[r2SCAN+rVV10] HNEtMe adsorbed on α-quartz SiO2(0001) with 9.7 geminal silanols per nm², molecularly adsorbed at 0.70 per nm² (remark: this method missed its lab check; at best metastable, as a reacted form is lower in r2SCAN+rVV10): adsorbate binding energy Eb (more negative = stronger binding) = -0.79 eV